Computed values

formula & space group & case & method & remark & result \\
\hline
TaPd2Al & Cmmm & - & HSE06 & - & theoretical band gap 0.00 eV \\
BeCd3Se2Te2 & Pmm2 & - & r2SCAN+D3(BJ) & doubtful & average high-frequency dielectric constant 6.948; n$_{avg}$ (long-wavelength limit, mean over directions) 2.636 \\
HgSe$_{4}$SiTl$_{2}$ & I$\bar{4}$2m, tetragonal & (100) biaxial strain, ε = +1.5% & PBEsol & without LO-TO splitting & top zone-centre optical mode 385 1/cm \\
calcium tin fluoride CaSnF$_{6}$ & P312, trigonal & under 4 GPa & LDA & - & lowest zone-centre optic mode frequency (negative when imaginary) 59.14 1/cm; average high-frequency dielectric constant 2.319; n$_{avg}$ (long-wavelength limit, mean over directions) 1.523; extraordinary minus ordinary refractive index 0.026 \\